Computed values

| Compound | Symmetry | Functional | Shear modulus μ [GPa] | Modulus of elasticity in tension [GPa] | Poisson's coefficient ν | Density ρ [g/cm³] | Bulk modulus B [GPa] | Universal anisotropy index A^U |
|---|---|---|---|---|---|---|---|---|
| LaPd4In6 | P-6m2 | r2SCAN | 31.2 | 84.9 | 0.36 | 9.04 | 99.5 | 0.13 |
| LaAg5 | P6/mmm | r2SCAN | 26.9 | 73.0 | 0.36 | 8.84 | 83.9 | 0.09 |